Simulation summary

| compound | space group | functional | result |
|---|---|---|---|
| Pd₂MgLaGe₂ | P3̄m1 | r2SCAN | colour CIELAB (L*) 67; colour CIELAB (a*) 0.00; colour CIELAB (b*) 0.00; colour CIELAB (C*) 0.00 |
| MnCr₅ | Cmmm | r2SCAN | elastic constant (C11) 202 GPa; elastic constant (C12) -5.3 GPa; elastic constant (C13) 5.3 GPa; elastic constant (C22) 193 GPa; elastic constant (C23) 4.5 GPa; elastic constant (C33) 246 GPa |
| Al₃GaO₆ | P1̄ | r2SCAN | mean Bader basin volume (Ga) 8.2 Å³; mean Bader basin volume (Al) 3.3 Å³; mean Bader basin volume (O) 13.0 Å³ |
| Ni₉ZnO₁₀ | P1̄ | r2SCAN+U | electron density of states mass 0.25 m_e; effective density of conduction states at 300 K 3.2e+18 per cm³; distance to the next conduction band of its spin 0.50 eV; distance to the conduction bottom of the other spin 0.05 eV; hole mass 2.0 m_e; hole density of states mass 3.2 m_e |
| kambaldaite (NaNi₄(CO₃)₃(OH)₃·3H₂O) | - | r2SCAN+U+rVV10 | elastic constant (C11) 114 GPa; elastic constant (C12) 50.1 GPa; elastic constant (C13) 45.1 GPa; elastic constant (C33) 125 GPa; elastic constant (C44) 45.8 GPa |
| V₅Ba₅O₁₄ | C2 | HSE06 | sizes of the largest moments within atomic spheres (V) 1.48 μB |
| Rh₂MgSrGe₂ | P4mm | r2SCAN | interband ε2 (0.5 eV) 14; interband ε2 (0.75 eV) 19; interband ε2 (1 eV) 24; interband ε2 (1.25 eV) 22; interband ε2 (1.5 eV) 19; interband ε2 (2 eV) 15 |
| Ir₂RhV | Ama2 | r2SCAN | unscreened plasma energy of free electrons 4.83 eV; least unscreened plasma energy over polarisations 4.63 eV; sunlight absorbed by an opaque piece 34 %; daylight through a 10 nm film 6 %; width of hyperbolic range 0.00 eV; mean interband ε2 from 800 to 2500 nm 45 |
| Na2ZnS2 | Ibam | r2SCAN | electron mass (along c) 0.27 m_e; electron mass (along a) 0.28 m_e; electron mass (along b) 0.30 m_e |
| Sn₃ZnPt₄Sr₂ | P4̄m2 | r2SCAN | colour CIELAB (L*) 80; colour CIELAB (a*) -3; colour CIELAB (b*) 8; colour CIELAB (C*) 8 |
| Ti₄PbCa₃O₁₂ | Pm | HSE06 | calculated band gap 3.02 eV |
| V6FeRh | Cmmm | r2SCAN | interband ε2 (0.5 eV) 89; interband ε2 (0.75 eV) 73; interband ε2 (1 eV) 60; interband ε2 (1.25 eV) 51; interband ε2 (1.5 eV) 50; interband ε2 (2 eV) 31 |
| PaAgCsSe₃ | Cmcm | r2SCAN+rVV10 | energy above hull 4 meV/atom; cohesive energy 4.52 eV/atom; density 6.44 g/cm³; formation energy with spin-orbit coupling -1.359 eV/atom |
| PtCo | C2/m | r2SCAN | states at the Fermi level per eV per atom of its element (Co 3d) 0.94; states at the Fermi level per eV per atom of its element (Pt 5d) 0.35 |
| BaZrWO6 | P-31c | r2SCAN | electron mass (in the ab plane) 3.5 m_e; electron mass (along c) 3.2 m_e |
| ZrScSeS | R3m | r2SCAN | electrons per atom (filled shells, Sc 3d) 2.0; band centre from the Fermi level (filled shells, Sc 3d) -3.53 eV; electrons per atom (filled shells, Zr 4d) 3.2; band centre from the Fermi level (filled shells, Zr 4d) -3.46 eV; electrons per atom (filled shells, Se 4p) 4.6; band centre from the Fermi level (filled shells, Se 4p) -5.16 eV |
| Ti3WMo2B4 | Amm2 | r2SCAN | permittivity at 633 nm (ε1) 7.5; permittivity at 633 nm (ε2) 27 |
| SnHg₇P₄Br₆ | P2₁3 | r2SCAN+rVV10 | energy above hull 0.0 meV/atom; cohesive energy 2.18 eV/atom; density 7.17 g/cm³; formation energy with spin-orbit coupling -0.427 eV/atom |
| Tl₂GeO₃ | Cmc2₁ | HSE06 | calculated band gap 3.28 eV |
| Na₂OHCl | P2₁/m | r2SCAN shifted to the HSE06 gap | refractive index at 589 nm (along b) 1.54; refractive index at 589 nm (at 4° from c) 1.54; refractive index at 589 nm (nearly perpendicular to the bc plane) 1.56 |
| SrMg2Br6 | P-31m | r2SCAN+rVV10 | distance to the next valence band 0.00 eV |
| CeBa₂K₃O₆ | C2/m | HSE06 | calculated band gap 0.40 eV |
| Au₃PtY₂ | Pmm2 | r2SCAN | states at the Fermi level per eV per atom of its element (Y 4d) 0.94; states at the Fermi level per eV per atom of its element (Pt 5d) 0.20; states at the Fermi level per eV per atom of its element (Au 5d) 0.071 |
| Cr₂GaCoO₆ | R3 | r2SCAN+U | elastic constant (C11) 388 GPa; elastic constant (C12) 161 GPa; elastic constant (C13) 150 GPa; elastic constant (C33) 351 GPa; elastic constant (C44) 127 GPa; elastic constant (C14) -3.3 GPa |